DFT results

| Compound | Space group | Case | Method | Elastic strain energy [meV/atom] | Average in-plane normal stress (+ tensile, − compressive) [GPa] |
|---|---|---|---|---|---|
| PdPt3Ge2Si2 | Pm, No. 6 | +2.4% biaxial strain in the (001) plane, other dimensions held | MACE-MPA-0 (machine-learned potential) | 17.07 | 6.625 |